non-crystalline In-Ga oxide of metal composition In:Ga = 2:1, In atom (bonded to 5 O; to 6 O without the defect; 2.99 Å from the defect) at interstitial H (charge -1; as H on metal; nearest metals Ga at 1.6 Å, In at 2.5 Å, In at 2.8 Å, In at 3.0 Å and Ga at 3.2 Å) by DFT-r2SCAN (remark: such values missed their lab check, which had only other elements; a learned potential made the glass; usually not the lowest form at this charge) → ¹¹⁵In quadrupolar coupling constant C_Q 212 MHz, asymmetry parameter η of the electric field gradient tensor 0.11
non-crystalline In-Zn oxide of metal composition In:Zn = 1:1, In atom (bonded to 4 O; 3.73 Å from the defect) at interstitial H (charge -1; as H on metal; nearest metals In at 1.8 Å, In at 2.7 Å, Zn at 2.9 Å, In at 2.9 Å and Zn at 3.5 Å) by HSE06 on r2SCAN geometries (remark: such values missed their lab check, which had only other elements; a learned potential made the glass; the structure isn't a minimum in HSE06; usually not the lowest form at this charge) → ¹¹⁵In quadrupolar coupling constant C_Q 330 MHz
amorphous indium gallium zinc oxide with an atomic ratio of In:Ga:Zn = 3:2:1, In atom (bonded to 6 O; 2.50 Å from the defect) at interstitial H (charge +1; as a hydroxyl; nearest metals Zn at 2.4 Å, In at 2.5 Å, Zn at 2.5 Å, Ga at 2.6 Å and Zn at 2.7 Å) by HSE06 on r2SCAN geometries (remark: such values missed their lab check, which had only other elements; a learned potential made the glass) → ¹¹⁵In quadrupolar coupling constant C_Q -81 MHz
amorphous indium gallium zinc oxide with an atomic ratio of In:Ga:Zn = 5:1:6, In atom (bonded to 5 O; 2.83 Å from the defect) at an O vacancy holding one H (charge +1; as H on metal; the missing O was bonded to 3 In and 1 Zn; nearest metals Zn at 2.0 Å, In at 2.3 Å, In at 2.4 Å, In at 2.8 Å and In at 2.8 Å) by HSE06 on r2SCAN geometries (remark: such values missed their lab check, which had only other elements; a learned potential made the glass; the sign means little, as η is near 1) → ¹¹⁵In quadrupolar coupling constant C_Q -202 MHz
non-crystalline In-Zn oxide of metal composition In:Zn = 5:1, In atom (bonded to 6 O; 3.47 Å from the defect) at an O vacancy holding two H (charge 0; as two H on metals; the missing O was bonded to 3 In; nearest metals In at 2.0 Å, In at 2.3 Å, In at 2.5 Å, Zn at 2.9 Å and In at 3.4 Å) by LAK on r2SCAN geometries (remark: such values missed their lab check, which had only other elements; a learned potential made the glass) → ¹¹⁵In quadrupolar coupling constant C_Q 182 MHz
amorphous indium gallium zinc oxide with an atomic ratio of In:Ga:Zn = 4:1:1, In atom (bonded to 6 O at 2.10 to 2.58 Å), non-defective cell, melt-quench realization 6 by r2SCAN with semicore states (remark: such values missed their lab check, which had only other elements; a learned potential made the glass) → ¹¹⁵In quadrupolar coupling constant C_Q 269 MHz
amorphous In-Ga-Zn oxide (In:Ga:Zn = 2:3:1), In atom (with a share of the trapped electrons; neighbours O at 2.06, 2.14 and 2.15 Å; nearest metal In at 2.84 Å; 1.44 Å from the defect) at an O vacancy (charge 0; the missing O was bonded to 3 In; nearest metals In at 1.4 Å, In at 2.1 Å, In at 2.2 Å, Ga at 3.1 Å and Zn at 3.3 Å) by LAK on r2SCAN geometries (remark: such values missed their lab check, which had only other elements; a learned potential made the glass) → ¹¹⁵In quadrupolar coupling constant C_Q -209 MHz, asymmetry parameter η of the electric field gradient tensor 0.07
amorphous indium gallium zinc oxide with an atomic ratio of In:Ga:Zn = 3:1:1, In atom (bonded to 6 O; to 5 O without the defect; 2.85 Å from the defect) at interstitial H (charge -1; as a hydroxyl; nearest metals In at 2.6 Å, Zn at 2.8 Å, In at 2.8 Å, In at 2.9 Å and In at 3.0 Å) by DFT-r2SCAN (remark: such values missed their lab check, which had only other elements; a learned potential made the glass; it may ionize in a larger cell; metals trap two of the electrons, and in HSE06 such forms are almost never as stable as charge +1; includes a lasting rearrangement of the glass) → ¹¹⁵In quadrupolar coupling constant C_Q -227 MHz, asymmetry parameter η of the electric field gradient tensor 0.76
amorphous indium gallium zinc oxide with an atomic ratio of In:Ga:Zn = 2:1:3, In atom (bonded to 6 O at 2.08 to 2.27 Å), non-defective cell, melt-quench realization 5 by r2SCAN with semicore states (remark: such values missed their lab check, which had only other elements; a learned potential made the glass) → ¹¹⁵In quadrupolar coupling constant C_Q 232 MHz
amorphous In-Ga-Zn oxide (In:Ga:Zn = 1:1:4), In atom (bonded to 6 O; 2.13 Å from the defect) at an O vacancy with one H 4.2 Å away (charge -1; as H on metal; the missing O was bonded to 4 Zn; the metals nearest to the vacant site are Zn at 1.5 Å, Zn at 1.7 Å, In at 2.1 Å, Zn at 2.7 Å and Zn at 3.3 Å) by LAK on r2SCAN geometries (remark: such values missed their lab check, which had only other elements; a learned potential made the glass; it may ionize in a larger cell; metals trap two of the electrons, and in HSE06 such forms are almost never as stable as charge +1) → ¹¹⁵In quadrupolar coupling constant C_Q 283 MHz
amorphous In-Ga-Zn oxide (In:Ga:Zn = 1:4:1), In atom (bonded to 6 O at 2.11 to 2.28 Å), defect-free, quenched sample 8 by LAK on r2SCAN geometries (remark: such values missed their lab check, which had only other elements; a learned potential made the glass; the sign means little, as η is near 1) → ¹¹⁵In quadrupolar coupling constant C_Q 153 MHz
amorphous In-Ga oxide (In:Ga = 1:2), In atom (bonded to 6 O; to 5 O without the defect; 3.02 Å from the defect) at an O vacancy with two H 3.5 and 4.1 Å away (charge 0; as two H on metals; the missing O was bonded to 1 In and 2 Ga; the metals nearest to the vacant site are Ga at 2.0 Å, In at 2.0 Å, Ga at 2.3 Å, In at 3.0 Å and In at 3.5 Å) by DFT-r2SCAN (remark: such values missed their lab check, which had only other elements; a learned potential made the glass) → ¹¹⁵In quadrupolar coupling constant C_Q -171 MHz, asymmetry parameter η of the electric field gradient tensor 0.55
amorphous In-Ga oxide (In:Ga = 1:1), In atom (bonded to 6 O at 2.07 to 2.53 Å), defect-free, quenched sample 7 by LAK on r2SCAN geometries (remark: such values missed their lab check, which had only other elements; a learned potential made the glass) → ¹¹⁵In quadrupolar coupling constant C_Q 283 MHz
amorphous indium gallium zinc oxide with an atomic ratio of In:Ga:Zn = 5:1:3, In atom (bonded to 5 O; 3.66 Å from the defect) at an O vacancy holding one H (charge +1; as H on metal; the missing O was bonded to 2 In and 2 Zn; nearest metals In at 1.9 Å, Zn at 2.0 Å, Zn at 2.4 Å, In at 2.6 Å and Ga at 3.5 Å) by DFT-r2SCAN (remark: such values missed their lab check, which had only other elements; a learned potential made the glass) → ¹¹⁵In quadrupolar coupling constant C_Q -270 MHz, asymmetry parameter η of the electric field gradient tensor 0.62
non-crystalline In-Ga oxide of metal composition In:Ga = 3:1, In atom (with a share of the trapped electrons; neighbours O at 2.13, 2.20, 2.22 and 2.37 Å; nearest metal In at 2.88 Å; 4.44 Å from the defect) at interstitial H (charge -1; as a hydroxyl; nearest metals In at 2.5 Å, Ga at 2.7 Å, In at 2.8 Å, In at 2.8 Å and In at 3.1 Å) by HSE06 on r2SCAN geometries (remark: such values missed their lab check, which had only other elements; a learned potential made the glass; metals trap two of the electrons, and in HSE06 such forms are almost never as stable as charge +1; the sign means little, as η is near 1) → ¹¹⁵In quadrupolar coupling constant C_Q 225 MHz, asymmetry parameter η of the electric field gradient tensor 0.92
amorphous indium gallium zinc oxide with an atomic ratio of In:Ga:Zn = 2:1:1, In atom (neighbours O at 2.06, 2.09, 2.14, 2.16 and 2.40 Å; nearest metal Zn at 3.26 Å; 3.02 Å from the defect) at interstitial H (charge +1; as a hydroxyl; nearest metals Zn at 2.6 Å, In at 2.7 Å, In at 3.0 Å, In at 3.0 Å and In at 3.0 Å) by DFT-r2SCAN (remark: such values missed their lab check, which had only other elements; a learned potential made the glass; includes a lasting rearrangement of the glass) → ¹¹⁵In quadrupolar coupling constant C_Q 169 MHz, asymmetry parameter η of the electric field gradient tensor 0.35
amorphous indium gallium zinc oxide with an atomic ratio of In:Ga:Zn = 10:1:1, In atom (bonded to 5 O; to 6 O without the defect; 2.91 Å from the defect) at an O vacancy (charge 0; the missing O was bonded to 4 In; nearest metals In at 1.7 Å, In at 2.0 Å, In at 2.5 Å, In at 2.9 Å and Zn at 3.7 Å) by LAK on r2SCAN geometries (remark: such values missed their lab check, which had only other elements; a learned potential made the glass; the sign means little, as η is near 1) → ¹¹⁵In quadrupolar coupling constant C_Q -172 MHz
amorphous In-Ga-Zn oxide (In:Ga:Zn = 1:3:2), In atom (bonded to 6 O; 2.98 Å from the defect) at interstitial H (charge -1; as a hydroxyl; nearest metals Zn at 2.3 Å, Zn at 2.4 Å, Ga at 2.6 Å, In at 2.6 Å and In at 3.0 Å) by HSE06 on r2SCAN geometries (remark: such values missed their lab check, which had only other elements; a learned potential made the glass; metals trap two of the electrons, and in HSE06 such forms are almost never as stable as charge +1) → ¹¹⁵In quadrupolar coupling constant C_Q -118 MHz
amorphous indium gallium zinc oxide with an atomic ratio of In:Ga:Zn = 1:2:1, In atom (bonded to 4 O; to 5 O without the defect; 2.88 Å from the defect) at an O vacancy (charge +2; the missing O was bonded to 1 In, 1 Ga and 1 Zn; nearest metals Zn at 2.4 Å, Ga at 2.8 Å, In at 2.9 Å, Ga at 3.1 Å and Ga at 3.2 Å) by HSE06 on r2SCAN geometries (remark: such values missed their lab check, which had only other elements; a learned potential made the glass; the sign means little, as η is near 1) → ¹¹⁵In quadrupolar coupling constant C_Q -205 MHz
non-crystalline In-Zn oxide of metal composition In:Zn = 2:1, In atom (bonded to 5 O at 2.07 to 2.16 Å), non-defective cell, melt-quench realization 4 by LAK on r2SCAN geometries (remark: such values missed their lab check, which had only other elements; a learned potential made the glass) → ¹¹⁵In quadrupolar coupling constant C_Q 187 MHz
non-crystalline In-Zn oxide of metal composition In:Zn = 1:5, In atom (bonded to 5 O at 2.06 to 2.37 Å), non-defective cell, melt-quench realization 4 by LAK on r2SCAN geometries (remark: such values missed their lab check, which had only other elements; a learned potential made the glass) → ¹¹⁵In quadrupolar coupling constant C_Q -255 MHz
InGaZnO4 in the amorphous phase, In atom (bonded to 5 O; 2.73 Å from the defect) at an O vacancy with one H 2.7 Å away (charge -1; as H on metal; the missing O was bonded to 1 In and 3 Zn; the metals nearest to the vacant site are In at 1.4 Å, Zn at 2.2 Å, Zn at 2.4 Å, Zn at 3.0 Å and In at 3.2 Å) by DFT-r2SCAN (remark: such values missed their lab check, which had only other elements; a learned potential made the glass; metals trap two of the electrons, and in HSE06 such forms are almost never as stable as charge +1; includes a lasting rearrangement of the glass) → ¹¹⁵In quadrupolar coupling constant C_Q 273 MHz, asymmetry parameter η of the electric field gradient tensor 0.72
amorphous indium gallium zinc oxide with an atomic ratio of In:Ga:Zn = 4:2:3, In atom (bonded to 5 O; 3.46 Å from the defect) at an O vacancy (charge 0; the missing O was bonded to 2 In and 1 Zn; nearest metals In at 1.8 Å, Zn at 2.0 Å, In at 2.1 Å, In at 3.5 Å and Ga at 3.5 Å) by LAK on r2SCAN geometries (remark: such values missed their lab check, which had only other elements; a learned potential made the glass) → ¹¹⁵In quadrupolar coupling constant C_Q 259 MHz
amorphous In2O3, In atom (bonded to 5 O; 3.53 Å from the defect) at an O vacancy holding two H (charge +2; as one H on metal and a hydroxyl; the missing O was bonded to 4 In; nearest metals In at 2.1 Å, In at 2.1 Å, In at 2.4 Å, In at 2.6 Å and In at 3.5 Å) by HSE06 on r2SCAN geometries (remark: such values missed their lab check, which had only other elements; a learned potential made the glass) → ¹¹⁵In quadrupolar coupling constant C_Q 254 MHz